DFT results

CsNaSe (P4/nmm, #129) was studied in r²SCAN+rVV10, where its shear elastic modulus equals 10.2 GPa, its Young's modulus (Y) equals 26.4 GPa, its Poisson's ratio ν equals 0.30, its theoretical density equals 3.96 g cm⁻³, its bulk modulus of elasticity equals 21.5 GPa and its universal anisotropy index A^U equals 0.65.
NaBa$_{2}$Al$_{2}$H$_{11}$ (I4/mmm, #139) was studied in r2SCAN, where its m* of holes parallel to the (001) plane equals 0.80 mₑ and its c-axis hole mass m$_{h}$,c equals 1.8 mₑ.